transition-state theory on HSE06-D3(BJ)//r²SCAN+rVV10 predicts that the reaction F* + HfCp(NMe2)3 → NMe2* + Hf(C5H5)F(NMe2)2 (HfCp(NMe2)3 = (cyclopentadienyl)tris(dimethylamido)hafnium) on amorphous SiO$_2$ slab terminated by 4.1 F per nm² (surface cell area 1.45 nm², p = 10 Pa) (remark: r2SCAN+rVV10 missed its lab check on sticking probabilities; a higher saddle may lie on the way; a lower path may exist; one patch of a glass that a learned potential made; the slab has a lower form) has a base-10 logarithm of the per-site net rate in s⁻¹ at 150 °C, assuming no competing reactions of 4.0, a base-10 logarithm of the per-site net rate in s⁻¹ at 250 °C, assuming no competing reactions of 3.0, a base-10 logarithm of the per-site net rate in s⁻¹ at 350 °C, assuming no competing reactions of 1.8 and a base-10 logarithm of the per-site net rate in s⁻¹ at 450 °C, assuming no competing reactions of 1.0.